DFT results

reaction Rh(acac)(cod)* → Rh(cyclo[CCH2CH2CHCHCH2CH2CH])(acac)* + H* on Rh(211) precovered with 11.2 B per nm², 1.78 nm² cell, acac: acetylacetonate, cod: 1,5-cyclooctadiene by harmonic transition-state theory on r2SCAN+rVV10//rev-vdW-DF2 (remark: the same calculation in rev-vdW-DF2 missed its lab check on clean surfaces' barriers; the surface itself rearranges; the slab's lower magnetic state isn't used; may be too fast, as any rise to the separated fragments isn't counted) → log10 of the forward rate constant in s⁻¹ (200 °C) 9.3, log10 of the forward rate constant in s⁻¹ (300 °C) 9.9, log10 of the forward rate constant in s⁻¹ (400 °C) 10.4
reaction [TaO(OH)$_{3}$(H$_{2}$O)$_{2}$] + C$_{9}$H$_{7}$NO ⇌ [Ta(C$_{9}$H$_{6}$NO)(OH)$_{4}$] + 2 H$_{2}$O in aqueous solution, ligand, in any protonation state: 8-hydroxyquinolinate by ωB97M-V/SMD//B3LYP-D4 with 12 explicit outer waters (remark: not checked against measurements, and ωB97M-V/SMD's mean absolute error on binding constants is 2.5 log units) → log10 of the equilibrium constant at 25 °C 8.6, standard Gibbs energy of reaction at 25 °C -48.9 kJ/mol
nitrogen-vacancy–hydrogen complex near the interface of Si$_{3}$N$_{4}$-capped polar GaN, 3.9 Å into the GaN from interface 1, the Ga face, (0001), of GaN against Si3N4 by r²SCAN (remark: one site in one model; shallow levels aren't counted; the passivant doesn't stay bonded at the defect) → stable charge with the Fermi level at the VBM of GaN 2 e, stable charge with the Fermi level at the CBM of GaN 0.00 e
interstitial O in amorphous In-Ga-Zn oxide (In:Ga:Zn = 1:2:1), mean over sites by DD-PBE0 (remark: a learned potential made the glass; not checked against measurements; it may sooner change its charge at most sites; a lower hop is often missed) → lowest single-hop barrier (charge 0, the O-O bond passes to another pair of O) 1.65 eV
AuAl (space group P2$_{1}$/m), rearranged defect that replaces one Au with N, cell with β = 92° by RPBE + defect scattering theory (remark: not checked against measurements; less reliable, as a host atom has left its site) → residual resistivity in the dilute limit (averaged over directions) 24.8 μΩ cm per at.%
monoclinic ZrO$_{2}$, $\mathrm{Ca_{Zr}}$–$\mathrm{Ti_{Zr}}$, charge -1, spin 1/2, about C1 symmetry, nucleus: Zr with 7 O at 1.99 to 2.35 Å, 2.19 Å from the atom with the most spin by PBEsol on HSE06 geometries (remark: this charge is never the stable one; the isotropic part lacks core polarization) → axial ⁹¹Zr hyperfine coupling b (A∥ = a + 2b) -0.60 MHz
ZnTe (space group F-43m), Al on Zn's site, charge +1, no free-carrier scattering, 1e20 defects/cm³ by HSE06 (partly with r2SCAN force constants) + T-matrix and Boltzmann transport (remark: the same calculation in r2SCAN missed its lab check on dopants that give free carriers; the defect's scattering is probably a little low) → lattice thermal conductivity at 200 K 24.8 W/(m K), lattice thermal conductivity at 400 K 11.6 W/(m K), lattice thermal conductivity at 600 K 7.08 W/(m K)
TiSi$_{2}$ (space group Cmcm), freestanding 1.78 nm (001) film, 10 atomic layers, 300 K, current along [1-10] by PBEsol on rescaled r2SCAN geometries (remark: not checked against measurements) → ballistic conductance per width (Fermi level shifted by -0.2 eV) 5.81 G₀/nm, ballistic conductance per width (Fermi level shifted by -0.1 eV) 4.28 G₀/nm, ballistic conductance per width (Fermi level shifted by +0.1 eV) 2.82 G₀/nm, ballistic conductance per width (Fermi level shifted by +0.2 eV) 3.81 G₀/nm
HfZrO$_{4}$ (space group Pc), $\mathrm{Sr_{Hf}}$–$\mathrm{Ta_{Hf}}$, polar orthorhombic phase, Hf and Zr in alternate (001) planes, charge -2, spin 1/2, about C1 symmetry, nucleus: Zr with 7 O at 2.07 to 2.23 Å, 3.44 Å from the atom with the most spin by HSE → net spin on the atom (in its Voronoi cell) 0.011 electrons, net s spin on the atom (in its PAW sphere) 0.003 electrons, net d spin on the atom (in its PAW sphere) 0.008 electrons
polar orthorhombic (Pca21) HfO2 with Gd on 6.25% of the cation sites and compensating vacancies on 1.56% of the O sites, clamped to the polar phase's (001) plane at +2% biaxial strain, in its own lowest orientation, one quasi-random Hf30Gd2O63 cell by r2SCAN+rVV10 → mean Bader charge of Gd 2.20 e, mean Bader charge of Hf 2.73 e, mean Bader charge of O -1.37 e
bare Ru(0001), C atom (bonded to H and 2 C, and to 3 Ru of the surface; one of 2 alike) of intact adsorbed NiCp2, coverage 0.99 per nm² by PBEsol ΔSCF on r2SCAN+rVV10 geometries (remark: its lab check passed, but had no case like this; partly dissociated, with a bond stretched by over 18%) → core-level C 1s binding energy (from the Fermi level, calibrated to one measured line) 284.74 eV
buckled-dimer Si$_{0.5}$Ge$_{0.5}$(100)p(2×2) surface without adsorbates, S atom (bonded to H and C, and to Si of the surface) of intact adsorbed EtSH, coverage 0.82 per nm² by HSE06 ΔSCF on r2SCAN+rVV10 geometries (remark: not checked against measurements; one random arrangement of the alloy) → core-level S 2p3/2 binding-energy shift (relative to S bonded to H and C in gaseous EtSH) -0.03 eV